Crystal & Case & Functional & Remark & Result \\
\hline
reaction of H$_2$O with Ti(OH)$_3$(OTiF$_3$) in water to give TiF$_3$(OH) and Ti(OH)$_4$ & non-ionized species at 1 mol·L⁻¹ in pure water, solvent not modeled explicitly & DLPNO-CCSD(T)/CBS//B3LYP-D4 plus ωB97M-V/SMD solvation & checked against only a few measurements & Gibbs energy of reaction at 25 °C 23.9 kJ/mol \\
bare TiN(100) surface & C atom (bonded to 2 H, O and C) of intact adsorbed SiMe3(OEt), θ = 0.86 nm⁻² & r2SCAN ΔSCF on r2SCAN+rVV10 geometries & its lab check passed, but had no case like this; the hole is probably overscreened in this small cell & core-level C 1s binding energy (from the Fermi level, calibrated to one measured line) 288.04 eV \\
amorphous Al$_2$O$_3$ surface at a coverage of 7.2 OH per nm² & surface Al atom (bonded to 4 O, and to C of the adsorbate; 1.7 Å below the adsorbate-free surface's top heavy atom) beside intact adsorbed 1,3-dimethylimidazol-2-ylidene, θ = 0.90 nm⁻² & r2SCAN ΔSCF on r2SCAN+rVV10 geometries & one small patch, and a learned potential made the glass; the surface is metastable, as it has a lower form & core-level Al 2p3/2 binding-energy shift (relative to the substrate's own line) 0.38 eV; initial-state part of the Al 2p3/2 shift (relative to the substrate's own line) 0.41 eV; final-state (screening) part of the Al 2p3/2 shift (relative to the substrate's own line) -0.03 eV \\
transition state of the gas-phase abstraction Co(acac)2 + H → Co(CH3C(O)CHC(CH2)O)(acac) + H2 & quintet path; acac: acetylacetonate & ωB97X-D3(BJ) & - & magnitude of the imaginary frequency 1495 cm-1; total Hirshfeld charge on the first reactant's atoms 0.01 e; net spin population on the first reactant's atoms 3.54 \\